stannite Cu₂ZnSiTe₄ (space group I4̄2m, tetragonal), Nb substitutional on Si, 1 in every 4 substituted / HSE06 hybrid DFT / ΔE_sub: 0.39 eV
CsTlCu₂Cl₄(100) surface (space group I222, orthorhombic), 11.1 Å slab / DFT (PBEsol) / calculated bandgap: 2.75 eV